amorphous InGaZnO4, O atom (neighbours Ga at 1.84 Å (which has 4 O), Ga at 2.09 Å (5 O), Zn at 2.25 Å (5 O), In at 2.25 Å (6 O)), defect-free, quenched sample 1, 1 eV broadening, energy scale calibrated to ZnO's measured peak by r2SCAN with half a core hole (remark: such values missed their lab check; a learned potential made the glass) -> O K-edge absorption onset at a cross section of 0.25 Mb 532.15 eV, centre of gravity of the oxygen K-edge X-ray absorption spectrum over 528–548 eV 538.66 eV, energy position of peak 1 of 2 in the O K-edge X-ray absorption near-edge structure 533.6 eV, photon energy of O K-edge absorption peak 2 of 2 540.1 eV
amorphous In-Ga-Zn oxide (In:Ga:Zn = 1:1:2), O atom (neighbours Ga at 1.82 Å (which has 4 O), Zn at 1.94 Å (4 O), In at 2.19 Å (5 O)), defect-free, quenched sample 3, rearranged to a lower form, 1 eV broadening, energy scale calibrated to ZnO's measured peak by LAK with a full core hole on r2SCAN geometries (remark: such values missed their lab check; a learned potential made the glass) -> O K-edge absorption onset at a cross section of 0.25 Mb 532.12 eV, centre of gravity of the oxygen K-edge X-ray absorption spectrum over 528–548 eV 538.16 eV, energy of the absorption maximum in the single-peaked O K-edge spectrum 534.3 eV
amorphous In-Ga-Zn oxide (In:Ga:Zn = 2:1:2), O atom (neighbours Zn at 1.95 Å (which has 4 O), In at 2.09 Å (6 O), In at 2.20 Å (6 O)), defect-free, quenched sample 3, 1 eV broadening, energy scale calibrated to ZnO's measured peak by r2SCAN with half a core hole (remark: such values missed their lab check; a learned potential made the glass) -> O K-edge absorption onset at a cross section of 0.25 Mb 531.06 eV, centre of gravity of the oxygen K-edge X-ray absorption spectrum over 528–548 eV 538.39 eV, energy position of peak 1 of 4 in the O K-edge X-ray absorption near-edge structure 533.2 eV, photon energy of O K-edge absorption peak 2 of 4 535.7 eV, O K-edge XANES peak position (peak 3 of 4) 537.9 eV, O K-edge XAS peak position (4th of 4 peaks) 540.5 eV
amorphous In2O3, O atom (neighbours In at 2.09 Å (which has 5 O), In at 2.12 Å (5 O), In at 2.21 Å (6 O)), defect-free, quenched sample 3, 1 eV broadening, energy scale calibrated to ZnO's measured peak by LAK with a full core hole on r2SCAN geometries (remark: such values missed their lab check; a learned potential made the glass) -> O K-edge absorption onset at a cross section of 0.25 Mb 530.78 eV, centre of gravity of the oxygen K-edge X-ray absorption spectrum over 528–548 eV 537.65 eV, energy position of peak 1 of 2 in the O K-edge X-ray absorption near-edge structure 533.4 eV, photon energy of O K-edge absorption peak 2 of 2 536.1 eV